Relaxed structures from a DFT study of these cases:
- an O vacancy with added 2 H near the interface of Al2O3 on 4H-SiC(0001)
- an O vacancy near the interface of Al2O3 on 4H-SiC(0001)

They can include metastable forms and reference structures, such as a clean host or a free molecule. Learned potentials proposed many of the starting structures, and made any amorphous part.

A periodic cell (Al50C75H6O80Si75, charge +2), relaxed in r2SCAN:
286
Lattice="11.0974 0 0 -0.4268 11.0892 0 0.2194 0.2714 24.2736" pbc="T T T"
C 8.171 0.778 0.118
C 10.317 3.057 0.216
C 7.306 3.726 0.209
C 4.273 4.418 0.17
C 6.476 6.636 0.221
C 0.435 8.185 0.209
C 5.58 9.609 0.173
C 0.051 0.071 0.289
C 5.166 1.495 0.307
C 3.421 7.488 0.264
C 8.675 8.895 0.25
C 2.58 10.454 0.287
C 2.205 2.315 0.374
C 1.283 5.211 0.369
C 9.453 5.957 0.421
Si 6.477 0.245 0.797
Si 8.598 2.501 0.787
Si 5.599 3.249 0.833
Si 4.732 6.167 0.758
Si 6.886 8.38 0.78
Si 8.994 10.663 0.848
Si 0.451 1.82 0.88
Si 7.723 5.428 0.896
Si 1.699 6.99 0.861
Si 3.917 9.183 0.89
Si 0.866 9.877 0.883
Si 3.485 1.051 0.978
Si 2.63 4.033 0.998
Si 10.697 4.717 1.046
Si 9.908 7.676 0.982
C 6.464 0.275 2.719
C 8.596 2.5 2.721
C 5.597 3.247 2.743
C 4.73 6.202 2.7
C 6.903 8.416 2.704
C 9.02 10.645 2.749
C 3.468 1.036 2.823
C 0.488 1.782 2.776
C 2.614 4.002 2.845
C 7.728 5.449 2.783
C 1.747 6.943 2.77
C 9.878 7.683 2.836
C 3.886 9.179 2.767
C 0.91 9.903 2.773
C 10.714 4.718 2.878
Si 5.183 7.924 3.346
Si 1.752 0.536 3.411
Si 9.866 1.281 3.385
Si 6.888 2.007 3.353
Si 3.909 2.766 3.427
Si 8.992 4.213 3.422
Si 6.014 4.973 3.377
Si 3.044 5.736 3.409
Si 8.157 7.181 3.396
Si 2.183 8.667 3.4
Si 10.296 9.417 3.408
Si 7.313 10.139 3.364
Si 4.339 10.887 3.4
Si 0.906 3.489 3.455
Si 0.057 6.455 3.452
C 1.759 0.532 5.307
C 9.871 1.278 5.291
C 6.883 2.008 5.268
C 3.902 2.753 5.315
C 0.911 3.486 5.335
C 9.008 4.224 5.312
C 6.02 4.973 5.283
C 3.045 5.717 5.308
C 0.058 6.448 5.332
C 8.159 7.186 5.292
C 5.177 7.924 5.263
C 2.188 8.663 5.298
C 10.3 9.413 5.299
C 7.311 10.138 5.271
C 4.325 10.882 5.294
Si 6.46 0.281 5.892
Si 3.469 1.024 5.916
Si 0.481 1.76 5.931
Si 8.583 2.503 5.909
Si 5.614 3.248 5.907
Si 2.621 3.986 5.931
Si 10.72 4.719 5.937
Si 7.729 5.464 5.912
Si 4.753 6.207 5.914
Si 1.766 6.941 5.935
Si 9.868 7.685 5.917
Si 6.88 8.415 5.901
Si 3.898 9.153 5.906
Si 0.91 9.892 5.921
Si 9.016 10.638 5.901
C 6.454 0.276 7.788
C 3.47 1.022 7.814
C 0.486 1.755 7.83
C 8.582 2.505 7.805
C 5.618 3.25 7.807
C 2.622 3.977 7.826
C 10.724 4.717 7.829
C 7.742 5.468 7.804
C 4.755 6.204 7.815
C 1.766 6.929 7.827
C 9.87 7.686 7.802
C 6.879 8.411 7.798
C 3.893 9.152 7.811
C 0.915 9.881 7.815
C 9.017 10.636 7.793
Si 8.158 0.773 8.393
Si 5.184 1.52 8.402
Si 2.198 2.253 8.449
Si 10.289 2.987 8.431
Si 7.322 3.76 8.438
Si 4.33 4.479 8.43
Si 1.34 5.204 8.449
Si 9.445 5.969 8.438
Si 6.466 6.686 8.45
Si 3.47 7.426 8.448
Si 0.478 8.153 8.444
Si 8.584 8.909 8.423
Si 5.603 9.634 8.421
Si 2.615 10.387 8.442
Si 10.731 11.106 8.425
C 8.148 0.772 10.29
C 5.188 1.532 10.301
C 10.273 2.975 10.331
C 4.329 4.468 10.334
C 9.464 5.986 10.32
C 0.484 8.135 10.349
C 8.576 8.918 10.312
C 5.595 9.625 10.334
C 10.735 11.087 10.324
C 2.207 2.248 10.397
C 7.329 3.78 10.37
C 1.345 5.184 10.358
C 6.476 6.678 10.354
C 3.462 7.421 10.359
C 2.614 10.393 10.364
Si 6.444 0.265 10.839
Si 3.507 1.022 10.949
Si 0.465 1.735 10.886
Si 8.552 2.489 10.883
Si 5.625 3.263 10.888
Si 10.712 4.724 10.934
Si 3.891 9.14 10.938
Si 9.001 10.633 10.874
Si 2.63 3.985 10.954
Si 7.803 5.519 11.033
Si 4.768 6.199 10.951
Si 1.756 6.897 10.965
Si 9.858 7.708 10.966
Si 6.88 8.399 10.981
Si 0.909 9.843 10.957
H 6.342 0.265 12.383
H 0.406 1.669 12.38
H 4.73 6.164 12.446
O 10.653 4.712 12.524
O 9.014 10.771 12.526
O 8.401 2.379 12.567
O 5.608 3.215 12.577
O 2.779 4.007 12.647
O 1.806 6.838 12.643
O 9.717 7.911 12.63
O 6.902 8.3 12.59
O 3.821 9.238 12.588
O 0.865 9.625 12.609
O 3.745 1.08 12.65
O 8.05 5.652 12.688
Al 3.954 10.701 13.539
Al 9.748 1.183 13.553
Al 4.009 2.959 13.594
Al 8.1 7.459 13.567
Al 9.402 4.305 13.669
Al 1.823 8.396 13.737
Al 10.131 9.45 13.713
H 7.324 11.237 13.694
Al 6.883 2.62 13.752
Al 2.534 5.453 13.934
O 10.319 2.738 14.138
O 10.514 11.182 14.331
O 7.864 0.817 14.409
O 5.214 2.053 14.636
O 7.811 3.812 14.641
O 8.629 8.983 14.62
O 2.603 10.124 14.603
O 3.943 4.446 14.744
O 2.066 1.772 14.828
O 2.807 7.116 14.755
O 0.354 8.711 14.819
Al 1.077 11.163 14.921
O 1.26 4.616 14.986
O 5.098 10.468 15.022
Al 0.715 2.885 15.069
O 9.776 5.369 15.063
O 7.594 6.854 15.227
Al 7.938 5.201 15.788
Al 6.588 11.147 15.819
Al 0.137 5.554 16.03
Al 3.805 9.62 16.086
Al 4.74 1.479 16.244
Al 8.117 8.399 16.234
Al 4.455 4.469 16.44
Al 2.818 7.2 16.521
O 10.956 2.425 16.606
O 0.561 10.761 16.617
O 0.977 6.93 16.706
Al 0.333 8.641 16.663
O 6.435 1.431 16.828
O 6.261 4.421 16.75
O 4.52 8.038 16.821
O 2.293 8.937 16.842
O 7.308 10.016 16.904
O 3.483 11.175 16.946
O 4.074 2.842 17.153
O 9.662 8.471 17.165
O 8.916 5.107 17.329
O 3.26 5.58 17.284
Al 0.222 1.035 17.641
Al 6.862 2.988 17.726
O 0.36 4.72 17.656
O 7.265 7.445 17.704
Al 10.052 3.598 17.759
Al 1.912 10.503 17.841
O 8.543 2.664 18.108
Al 5.608 7.789 18.229
O 1.884 1.152 18.357
Al 1.886 5.206 18.444
Al 8.645 6.525 18.382
O 9.63 11.215 18.528
Al 3.306 2.17 18.611
O 0.564 9.105 18.597
Al 7.105 10.313 18.713
O 5.52 9.498 18.884
Al 9.885 9.123 19.014
O 10.702 2.54 19.159
O 2.394 3.596 19.223
O 2.684 10.037 19.323
O 4.621 1.199 19.449
Al 9.139 1.455 19.405
O 6.149 3.483 19.357
O 9.83 7.268 19.44
O 7.366 0.828 19.522
O 5.338 6.478 19.526
O 8.155 9.282 19.616
O 1.688 6.475 19.693
Al 4.294 10.476 19.695
O 8.123 5.533 19.761
Al 1.771 8.452 19.829
Al 6.463 5.145 19.961
Al 1.027 2.848 20.12
Al 5.903 2.07 20.471
O 3.386 8.178 20.585
Al 9.432 6.297 20.937
O 10.185 9.737 20.906
O 1.523 1.369 21.029
Al 4.4 6.924 21.091
O 9.62 1.196 21.192
O 0.646 4.194 21.163
Al 1.495 5.823 21.439
Al 8.516 9.188 21.418
O 4.509 10.355 21.448
Al 11.152 0.274 21.489
O 1.351 9.109 21.512
O 4.408 2.561 21.588
O 3.407 5.482 21.598
O 11.022 6.851 21.745
O 8.279 7.402 21.721
O 7.2 2.345 21.782
O 6.438 5.153 21.787
O 5.729 7.899 21.854
O 9.242 4.693 22.008
O 7.274 10.378 21.955
Al 2.976 1.438 22.135
Al 3.014 9.343 22.052
Al 8.264 0.956 22.385
Al 7.652 3.963 22.521
Al 5.761 9.617 22.485
Al 3.927 4.072 22.614
Al 6.877 6.794 22.572
Al 0.009 8.511 22.552
Al 10.833 4.193 22.733
O 2.743 10.956 23.036
O 0.39 0.363 23.137
O 3.501 8.013 23.1
O 9.385 9.156 23.105
O 2.596 2.819 23.171
O 1.224 5.239 23.212
H 5.36 1.757 23.486
H 9.723 6.276 23.607

A periodic cell (Al50C75H6O80Si75, charge +2), relaxed in r2SCAN:
286
Lattice="11.0974 0 0 -0.4268 11.0892 0 0.2194 0.2714 24.2736" pbc="T T T"
C 8.17 0.778 0.115
C 10.316 3.056 0.217
C 7.305 3.725 0.211
C 4.27 4.417 0.171
C 6.475 6.635 0.222
C 0.435 8.185 0.209
C 8.676 8.895 0.247
C 5.58 9.609 0.172
C 0.051 0.072 0.287
C 5.164 1.494 0.307
C 3.42 7.487 0.261
C 2.579 10.454 0.285
C 2.202 2.314 0.375
C 1.282 5.21 0.369
C 9.451 5.956 0.422
Si 6.477 0.245 0.796
Si 8.597 2.499 0.787
Si 5.597 3.247 0.834
Si 4.731 6.166 0.758
Si 6.886 8.379 0.78
Si 8.993 10.663 0.847
Si 0.448 1.819 0.882
Si 7.722 5.427 0.898
Si 1.698 6.989 0.861
Si 3.916 9.182 0.888
Si 0.865 9.877 0.882
Si 3.483 1.05 0.978
Si 2.628 4.032 1
Si 10.695 4.716 1.047
Si 9.907 7.675 0.982
C 6.462 0.273 2.719
C 8.593 2.497 2.722
C 5.594 3.244 2.744
C 4.728 6.2 2.7
C 6.901 8.415 2.704
C 9.017 10.644 2.748
C 3.465 1.034 2.823
C 0.484 1.78 2.777
C 2.61 4 2.846
C 7.725 5.447 2.784
C 1.744 6.941 2.77
C 9.875 7.681 2.837
C 3.883 9.177 2.765
C 0.906 9.902 2.773
C 10.711 4.715 2.879
Si 5.18 7.922 3.345
Si 1.748 0.534 3.413
Si 9.862 1.278 3.387
Si 6.885 2.004 3.355
Si 3.906 2.764 3.428
Si 8.989 4.21 3.425
Si 6.011 4.971 3.378
Si 3.041 5.734 3.409
Si 8.154 7.178 3.397
Si 2.179 8.665 3.4
Si 10.292 9.415 3.409
Si 7.31 10.137 3.365
Si 4.336 10.884 3.4
Si 0.902 3.486 3.456
Si 0.053 6.452 3.453
C 1.754 0.53 5.309
C 9.866 1.274 5.294
C 6.878 2.004 5.271
C 3.898 2.75 5.316
C 0.905 3.482 5.336
C 9.002 4.219 5.315
C 6.016 4.97 5.284
C 3.04 5.715 5.307
C 0.053 6.443 5.334
C 8.155 7.182 5.294
C 5.173 7.922 5.262
C 2.183 8.66 5.298
C 10.296 9.41 5.3
C 7.306 10.134 5.272
C 4.321 10.879 5.293
Si 6.456 0.277 5.895
Si 3.465 1.021 5.918
Si 0.474 1.758 5.936
Si 8.578 2.498 5.915
Si 5.609 3.244 5.909
Si 2.616 3.983 5.929
Si 10.714 4.714 5.941
Si 7.724 5.46 5.915
Si 4.748 6.204 5.913
Si 1.76 6.938 5.935
Si 9.863 7.682 5.919
Si 6.876 8.412 5.904
Si 3.894 9.15 5.907
Si 0.905 9.889 5.923
Si 9.011 10.634 5.905
C 6.448 0.271 7.791
C 3.465 1.018 7.815
C 0.478 1.752 7.837
C 8.574 2.497 7.813
C 5.612 3.246 7.809
C 2.614 3.973 7.822
C 10.716 4.709 7.835
C 7.736 5.462 7.807
C 4.75 6.201 7.812
C 1.759 6.925 7.825
C 9.864 7.681 7.804
C 6.874 8.405 7.801
C 3.888 9.148 7.811
C 0.909 9.877 7.817
C 9.012 10.63 7.796
Si 8.151 0.764 8.402
Si 5.179 1.515 8.406
Si 2.193 2.249 8.448
Si 10.278 2.979 8.447
Si 7.315 3.753 8.443
Si 4.321 4.476 8.424
Si 1.333 5.199 8.447
Si 9.439 5.964 8.44
Si 3.464 7.422 8.444
Si 0.473 8.149 8.444
Si 8.578 8.904 8.427
Si 5.598 9.629 8.426
Si 2.61 10.383 8.442
Si 10.725 11.102 8.43
Si 6.461 6.68 8.451
C 8.137 0.756 10.3
C 5.185 1.527 10.306
C 4.313 4.469 10.322
C 9.457 5.98 10.322
C 0.479 8.131 10.35
C 8.57 8.91 10.316
C 5.588 9.617 10.34
C 10.729 11.082 10.327
C 2.202 2.245 10.391
C 10.255 2.965 10.361
C 7.317 3.772 10.379
C 1.336 5.179 10.353
C 6.47 6.669 10.357
C 3.455 7.415 10.353
C 2.61 10.39 10.363
Si 6.435 0.255 10.865
Si 3.502 1.021 10.946
Si 0.465 1.728 10.901
Si 8.522 2.468 10.907
Si 5.603 3.267 10.881
Si 2.619 3.981 10.949
Si 10.706 4.721 10.937
Si 4.758 6.193 10.947
Si 3.884 9.131 10.934
Si 8.997 10.624 10.889
Si 7.799 5.51 11.034
Si 1.75 6.891 10.961
Si 9.853 7.702 10.969
Si 6.876 8.39 10.986
Si 0.905 9.841 10.955
H 6.321 0.247 12.414
H 0.452 1.66 12.386
H 4.713 6.156 12.441
O 10.668 4.742 12.53
O 9.027 10.749 12.537
O 8.293 2.312 12.589
O 5.551 3.26 12.568
O 2.757 4.002 12.642
O 1.812 6.836 12.638
O 9.721 7.906 12.633
O 6.897 8.276 12.593
O 3.811 9.223 12.587
O 0.875 9.626 12.607
O 3.745 1.08 12.651
O 8.062 5.631 12.692
Al 4.004 10.7 13.515
Al 9.678 1.135 13.586
Al 3.953 2.926 13.602
Al 8.109 7.478 13.576
Al 6.832 2.731 13.721
Al 9.41 4.354 13.667
Al 1.849 8.401 13.723
Al 10.145 9.46 13.709
Al 2.536 5.453 13.92
O 10.291 2.737 14.088
O 10.538 11.195 14.323
O 5.245 2.069 14.627
O 7.814 3.849 14.647
O 8.651 8.984 14.629
O 2.644 10.141 14.595
O 3.93 4.432 14.741
O 2.822 7.114 14.746
O 8.177 1.077 14.826
O 2.086 1.799 14.784
O 0.379 8.716 14.812
Al 1.105 11.172 14.892
Al 0.698 2.885 15.016
O 1.254 4.615 14.965
O 5.144 10.494 15.005
O 9.783 5.387 15.077
O 7.594 6.865 15.231
H 8.492 1.775 15.435
Al 7.936 5.223 15.808
Al 6.633 11.142 15.81
Al 0.158 5.56 16.023
Al 3.828 9.63 16.073
Al 4.767 1.476 16.237
Al 8.129 8.402 16.239
Al 4.454 4.466 16.432
Al 2.837 7.207 16.511
O 10.941 2.422 16.569
O 0.588 10.773 16.594
O 0.996 6.932 16.704
Al 0.349 8.644 16.652
O 6.263 4.419 16.753
O 4.54 8.046 16.809
O 2.312 8.942 16.832
O 6.431 1.413 16.856
O 7.305 9.996 16.911
O 3.498 11.179 16.935
O 4.084 2.838 17.144
O 9.678 8.472 17.164
O 8.921 5.11 17.338
O 3.272 5.585 17.279
Al 0.235 1.035 17.61
O 0.374 4.717 17.642
Al 6.851 2.98 17.736
Al 10.058 3.606 17.746
O 7.275 7.438 17.709
Al 1.927 10.509 17.828
O 8.548 2.651 18.055
Al 5.618 7.793 18.227
O 1.888 1.162 18.342
Al 1.894 5.215 18.438
Al 8.654 6.528 18.391
O 9.646 11.223 18.509
Al 3.312 2.174 18.603
O 0.575 9.111 18.585
Al 7.104 10.314 18.712
O 5.523 9.498 18.892
Al 9.896 9.125 19.008
O 10.697 2.558 19.146
O 2.398 3.601 19.216
O 2.687 10.048 19.318
Al 9.149 1.454 19.387
O 6.157 3.487 19.365
O 9.84 7.272 19.445
O 7.381 0.834 19.513
O 4.625 1.205 19.451
O 5.343 6.483 19.526
O 8.166 9.288 19.609
O 1.692 6.479 19.691
Al 4.297 10.48 19.697
O 8.131 5.533 19.766
Al 1.776 8.459 19.824
Al 6.469 5.152 19.964
Al 1.028 2.853 20.11
Al 5.896 2.08 20.482
O 3.392 8.186 20.579
Al 9.437 6.298 20.942
O 10.191 9.744 20.899
O 1.522 1.374 21.021
Al 4.401 6.929 21.091
O 9.623 1.201 21.18
O 0.648 4.196 21.159
Al 1.496 5.825 21.437
Al 8.523 9.191 21.412
Al 11.154 0.28 21.485
O 1.354 9.109 21.509
O 4.511 10.36 21.451
O 4.404 2.566 21.59
O 3.408 5.486 21.596
O 11.026 6.853 21.748
O 8.281 7.406 21.72
O 7.199 2.348 21.783
O 6.442 5.157 21.788
O 5.731 7.903 21.854
O 7.278 10.38 21.949
O 9.246 4.694 22.011
Al 2.97 1.441 22.135
Al 3.016 9.345 22.052
Al 8.268 0.96 22.378
Al 7.654 3.965 22.524
Al 5.765 9.621 22.484
Al 3.921 4.075 22.617
Al 6.879 6.798 22.573
Al 0.013 8.512 22.553
Al 10.837 4.19 22.732
O 2.739 10.958 23.034
O 0.39 0.371 23.134
O 3.498 8.011 23.097
O 9.389 9.16 23.101
O 2.591 2.82 23.172
O 1.227 5.236 23.211
H 5.357 1.756 23.486
H 9.721 6.274 23.608

A periodic cell (Al50C75H6O80Si75, charge +2), relaxed in r2SCAN:
286
Lattice="11.0974 0 0 -0.4268 11.0892 0 0.2194 0.2714 24.2736" pbc="T T T"
C 8.174 0.776 0.125
C 10.319 3.054 0.219
C 7.309 3.723 0.213
C 4.276 4.414 0.173
C 6.478 6.633 0.225
C 0.438 8.181 0.217
C 5.582 9.607 0.177
C 0.053 0.068 0.295
C 5.17 1.492 0.311
C 3.423 7.484 0.263
C 8.678 8.891 0.253
C 2.582 10.451 0.293
C 2.207 2.312 0.378
C 1.286 5.207 0.372
C 9.456 5.954 0.425
Si 6.481 0.242 0.803
Si 8.602 2.498 0.791
Si 5.603 3.245 0.837
Si 4.735 6.163 0.76
Si 6.889 8.377 0.783
Si 0.454 1.816 0.885
Si 7.726 5.425 0.899
Si 1.702 6.985 0.865
Si 3.92 9.179 0.893
Si 0.869 9.874 0.889
Si 8.997 10.659 0.854
Si 3.489 1.048 0.982
Si 2.634 4.029 1.002
Si 10.701 4.713 1.05
Si 9.91 7.672 0.988
C 6.471 0.27 2.723
C 8.604 2.495 2.725
C 5.605 3.242 2.747
C 4.737 6.198 2.703
C 6.911 8.413 2.707
C 3.476 1.032 2.827
C 0.495 1.777 2.78
C 2.621 3.998 2.849
C 7.735 5.445 2.786
C 1.754 6.938 2.773
C 9.885 7.678 2.841
C 3.893 9.174 2.77
C 0.917 9.898 2.779
C 9.027 10.64 2.753
C 10.722 4.713 2.881
Si 5.191 7.919 3.349
Si 1.76 0.531 3.417
Si 9.875 1.276 3.389
Si 6.896 2.002 3.358
Si 3.918 2.762 3.432
Si 9.002 4.208 3.426
Si 6.022 4.968 3.381
Si 3.052 5.731 3.413
Si 8.164 7.177 3.399
Si 2.191 8.662 3.405
Si 10.303 9.413 3.413
Si 7.321 10.135 3.369
Si 4.347 10.882 3.405
Si 0.915 3.484 3.459
Si 0.065 6.449 3.456
C 1.772 0.526 5.312
C 9.886 1.271 5.294
C 6.896 2.001 5.273
C 3.914 2.747 5.32
C 0.925 3.48 5.34
C 9.021 4.218 5.315
C 6.033 4.967 5.286
C 3.056 5.712 5.313
C 0.07 6.442 5.337
C 8.171 7.183 5.295
C 5.189 7.918 5.265
C 2.199 8.656 5.303
C 10.312 9.407 5.303
C 7.322 10.133 5.276
C 4.336 10.876 5.298
Si 6.471 0.275 5.899
Si 3.483 1.018 5.924
Si 0.496 1.754 5.938
Si 8.599 2.495 5.911
Si 5.627 3.24 5.91
Si 2.635 3.98 5.936
Si 10.734 4.713 5.943
Si 7.744 5.46 5.911
Si 4.765 6.2 5.916
Si 1.776 6.934 5.942
Si 9.881 7.68 5.921
Si 6.892 8.411 5.905
Si 3.911 9.146 5.91
Si 0.922 9.886 5.926
Si 9.029 10.633 5.906
C 6.467 0.268 7.795
C 3.488 1.014 7.822
C 0.508 1.75 7.836
C 8.604 2.494 7.804
C 5.637 3.24 7.81
C 2.642 3.97 7.833
C 10.744 4.71 7.836
C 7.763 5.464 7.799
C 4.772 6.195 7.815
C 1.779 6.922 7.836
C 9.887 7.68 7.807
C 6.893 8.406 7.802
C 3.909 9.142 7.813
C 0.929 9.875 7.819
C 9.034 10.629 7.797
Si 8.172 0.764 8.399
Si 5.202 1.511 8.417
Si 10.311 2.978 8.439
Si 7.348 3.753 8.426
Si 4.353 4.469 8.431
Si 9.466 5.963 8.441
Si 6.486 6.678 8.444
Si 3.486 7.417 8.447
Si 8.599 8.902 8.426
Si 5.616 9.627 8.432
Si 2.631 10.377 8.443
Si 10.748 11.104 8.431
Si 2.22 2.247 8.461
Si 1.36 5.194 8.459
Si 0.493 8.151 8.453
C 8.162 0.762 10.29
C 5.21 1.523 10.324
C 10.302 2.966 10.339
C 7.367 3.776 10.339
C 4.365 4.457 10.34
C 9.491 5.979 10.324
C 6.499 6.667 10.342
C 8.59 8.909 10.313
C 10.751 11.089 10.328
C 2.239 2.244 10.411
C 1.373 5.171 10.377
C 3.478 7.403 10.358
C 0.5 8.137 10.368
C 5.603 9.614 10.351
C 2.631 10.378 10.352
Si 6.464 0.254 10.877
Si 0.496 1.732 10.913
Si 8.577 2.479 10.876
Si 5.679 3.255 10.87
Si 10.734 4.711 10.945
Si 4.796 6.192 10.941
Si 3.895 9.12 10.94
Si 9.014 10.628 10.874
Si 3.525 0.998 10.966
Si 2.674 3.977 10.967
Si 7.827 5.508 11.017
Si 1.77 6.891 10.964
Si 9.87 7.704 10.975
Si 6.893 8.387 10.982
Si 0.925 9.857 10.961
H 6.359 0.252 12.411
H 0.495 1.67 12.395
H 4.767 6.16 12.438
O 8.391 2.391 12.535
O 10.675 4.706 12.539
O 9.011 10.729 12.517
O 3.69 0.958 12.649
O 5.755 3.277 12.566
O 1.809 6.85 12.648
O 9.716 7.906 12.643
O 6.888 8.25 12.585
O 3.769 9.168 12.604
O 0.891 9.69 12.625
O 2.886 4.062 12.688
O 8.071 5.64 12.674
Al 3.958 10.655 13.536
Al 4.332 3.418 13.619
Al 9.371 4.299 13.643
Al 8.072 7.415 13.576
Al 9.478 1.113 13.677
Al 1.897 8.451 13.698
Al 9.975 9.478 13.681
H 2.304 1.564 13.826
Al 6.99 2.528 13.814
Al 2.491 5.527 13.946
O 10.237 2.695 14.092
O 10.304 11.146 14.431
O 7.85 1.048 14.524
O 7.792 3.865 14.628
O 8.571 8.929 14.622
O 2.616 10.078 14.622
O 1.85 1.554 14.695
O 5.164 2.213 14.65
O 4.019 4.703 14.798
O 2.762 7.162 14.766
O 0.372 8.9 14.838
Al 0.86 10.795 14.905
Al 0.586 2.852 15.018
O 1.278 4.549 14.981
O 5.062 10.568 15.039
O 9.798 5.341 15.056
O 7.574 6.823 15.242
Al 7.953 5.192 15.8
Al 6.636 11.212 15.755
Al 0.145 5.522 16.032
Al 3.792 9.663 16.106
Al 4.749 1.497 16.222
Al 8.07 8.398 16.243
Al 4.476 4.528 16.51
Al 2.8 7.235 16.531
O 10.958 2.433 16.597
O 0.941 6.947 16.647
Al 0.3 8.641 16.717
O 0.519 10.762 16.669
O 6.27 4.433 16.802
O 4.506 8.066 16.815
O 6.401 1.442 16.86
O 2.276 8.956 16.883
O 7.279 10.036 16.876
O 3.439 11.222 16.948
O 4.025 2.871 17.114
O 9.627 8.465 17.174
O 8.947 5.13 17.333
O 3.246 5.623 17.32
Al 0.196 1.052 17.663
Al 6.858 2.975 17.746
O 0.383 4.722 17.667
O 7.24 7.456 17.71
Al 10.054 3.616 17.773
Al 1.899 10.535 17.852
O 8.547 2.686 18.127
Al 5.587 7.809 18.236
O 1.864 1.18 18.365
Al 8.637 6.548 18.382
Al 1.896 5.202 18.48
O 9.602 11.222 18.537
Al 3.307 2.176 18.593
O 0.534 9.089 18.615
Al 7.084 10.335 18.686
O 5.497 9.52 18.878
Al 9.856 9.14 19.032
O 10.713 2.532 19.147
O 2.409 3.599 19.242
O 2.652 10.064 19.343
O 4.609 1.211 19.449
Al 9.124 1.463 19.418
O 6.134 3.488 19.37
O 7.353 0.845 19.524
O 5.322 6.489 19.53
O 9.811 7.285 19.454
O 8.123 9.299 19.613
O 1.676 6.481 19.708
Al 4.273 10.488 19.702
O 8.112 5.543 19.755
Al 1.752 8.461 19.841
Al 6.452 5.154 19.961
Al 1.036 2.838 20.122
Al 5.895 2.073 20.478
O 3.377 8.192 20.581
Al 9.419 6.301 20.941
O 10.165 9.753 20.898
O 1.519 1.365 21.039
Al 4.386 6.936 21.101
O 9.616 1.213 21.2
O 0.641 4.188 21.161
Al 1.485 5.822 21.449
Al 8.502 9.194 21.417
Al 11.144 0.278 21.497
O 1.336 9.108 21.524
O 4.501 10.363 21.453
O 4.406 2.559 21.598
O 3.4 5.486 21.603
O 8.267 7.409 21.723
O 7.195 2.349 21.789
O 6.433 5.159 21.788
O 11.011 6.848 21.754
O 5.721 7.907 21.858
O 9.236 4.694 22.007
O 7.269 10.388 21.962
Al 2.974 1.438 22.141
Al 3.003 9.348 22.058
Al 8.26 0.964 22.394
Al 7.646 3.967 22.524
Al 5.756 9.625 22.488
Al 3.925 4.073 22.618
Al 6.868 6.798 22.575
Al 0.003 8.502 22.569
Al 10.827 4.189 22.733
O 2.736 10.956 23.042
O 0.385 0.358 23.144
O 3.494 8.01 23.098
O 9.384 9.153 23.105
O 2.593 2.82 23.175
O 1.22 5.235 23.215
H 5.363 1.754 23.49
H 9.727 6.272 23.611
